{"formula": "CrFe3Sb4", "sg": "P-3m1", "xc": "PBEsol", "volume [Å³/atom]": 17.2}
{"formula": "BaAg2F8", "sg": "I422", "case": "O_i[0], supercell of 33 atoms", "xc": "HSE06", "calculated widest gap near the Fermi level [eV]": 3.160, "calculated gap between filled and empty levels [eV]": 3.160}
{"formula": "(11-20) La3BiS2 surface", "sg": "P-3m1", "case": "thickness t = 8.6 Å", "xc": "vdW-DF-C09", "density of states within about 0.2 eV of the Fermi level [states/eV per atom]": 0.627}
{"formula": "(11-20) BaMgCu2 surface", "sg": "P6_3/mmc", "case": "thickness t = 9.0 Å", "xc": "HSE06", "calculated band gap [eV]": 0.00}
{"formula": "Hf2ZrPd9", "sg": "P4/mmm", "case": "Zr_Hf[0], 24-atom cell, chemical potentials of the pure elements", "xc": "HSE06", "remark": "doubtful: it includes the strain energy of another functional's geometry", "formation energy [eV]": 0.21}
{"formula": "MgSn4Se5", "sg": "C2/m", "xc": "SevenNet-l3i5 (machine-learned potential)", "elastic Debye temperature [K]": 219.9}
{"formula": "Cd2MnSbO6", "sg": "C2/m", "case": "Zn_Cd, substituted fraction x = 1/8", "xc": "r²SCAN", "remark": "not the ground state", "lattice constant a [Å]": 9.529, "lattice constant b [Å]": 5.422, "lattice constant c [Å]": 5.259, "mean distance from the doped site to its 5 nearest neighbours [Å]": 2.136, "change in volume per atom [%]": -0.918}
{"formula": "(110) Mn4CuAl5 surface", "sg": "P4/mmm", "case": "thickness t = 5.8 Å", "xc": "r²SCAN", "magnetic moment [μB/atom]": 1.39}
{"formula": "Sr2AlGeP", "sg": "P2_1/m", "xc": "r²SCAN", "lattice constant a [Å]": 7.557, "lattice constant b [Å]": 4.256, "lattice constant c [Å]": 9.374}
{"formula": "fcc aluminum", "case": "Ta_Al, 1.85% Ta-doped", "xc": "r²SCAN", "remark": "doubtful: the cells may differ in a second way, such as a distortion that only some of them made, so their differences needn't come from the stated change", "lattice constant a [Å]": 3.997}
{"formula": "Ga2Al2As3Sb", "sg": "Cmm2", "xc": "HSE06", "calculated widest gap near the Fermi level [eV]": 1.152, "calculated gap between filled and empty levels [eV]": 1.152}
{"formula": "lithium hafnium chloride", "case": "S_Cl in a sheet, substituted fraction x = 1/24", "xc": "PBEsol", "electron affinity [eV]": 6.57}